DFT results

MACE-MPA-0 (machine-learned potential) run on tetragonal TlHBr₂ (#140) finished: elastic constant C44 = 4.96 GPa, Poisson's ratio (Hill average) = 0.325, longitudinal speed of sound in a polycrystal = 2.171 km/s, transverse speed of sound in a polycrystal = 1.105 km/s, elastic Debye temperature = 118.0 K
DFT-PBEsol run on tetragonal Sc₄HfCd₅ (#123) (remark: without LO-TO splitting) finished: top optical phonon = 199 cm⁻¹
EAM (force field) run on Co4PtNi3 (C2/m), -1.5% biaxial strain in the (100) plane finished: energy relative to the unstrained cell = 5.924 meV/atom, mean in-plane stress, positive in tension = -5.809 GPa
MACE-MPA-0 (machine-learned potential) run on CsEuTe2 (P63/mmc) finished: energy of formation = -1.24 eV per atom
HSEsol run on monoclinic Ag₂In₂STe₃ (#5) finished: calculated smallest direct gap = 0.950 eV
N12 run on La2Rh4CoBi3 (P-4m2) finished: energy of formation = -0.44 eV per atom
PET-OMat-S+D3(BJ) (machine-learned potential) run on monoclinic Mg₄SnTe₄Se (#8) finished: volume = 33.1 Å³ per atom
DFT (LDA) run on YAuPb (P63/mmc), on the lattice of YCuPb finished: density of states within about 0.2 eV of the Fermi level = 0.489 states/eV per atom
DFT-PBEsol run on tetragonal YVNO (#123) finished: energy of formation = -1.79 eV per atom
PET-OMat-S (machine-learned potential) run on DyRuNi (Imma), -1.2% biaxial strain in the (100) plane finished: volume = 16.3 Å³ per atom
DFT-PBEsol run on HfAg (P4/nmm) finished: density of states within about 0.2 eV of the Fermi level = 0.525 states/eV per atom, mean Fermi velocity = 5.027 10⁵ m/s, shear modulus (Hill average) = 58.39 GPa, Young's modulus (Hill average) = 152.8 GPa, elastic constant C11 = 179.9 GPa, elastic constant C12 = 111.7 GPa
DFT-r2SCAN run on VPd4Au3 (Fmmm), -3% biaxial strain in the (001) plane finished: lattice constant a = 5.517 Å, lattice constant b = 5.522 Å, lattice constant c = 16.32 Å, density = 14.27 g/cm³, mean distance to the nearest neighbour = 2.755 Å, shortest distance from V to its first shell of neighbours = 2.754 Å
rVV10 run on Pb2CdO2I2 (C2/m) finished: hole mass (harmonic mean over directions) = 1.175 m_e, shear modulus (Hill average) = 15.50 GPa, Young's modulus (Hill average) = 40.40 GPa, Poisson's ratio (Hill average) = 0.303
DFT-HSE06 run on AlGaP2Te4Se4 (P1), +1% uniaxial strain along [100] finished: longest distance from Se to its first shell of neighbours = 2.445 Å, mean transverse strain = -0.253 %
DFT-PBEsol run on tetragonal Ba₂MnSeO₆ (#123) (remark: not the ground state; without LO-TO splitting) finished: top optical phonon = 461 cm⁻¹
r2SCAN+rVV10+SOC run on tetragonal Ba₂Ag₄InGe₃ (#115) finished: energy of formation = -0.32 eV per atom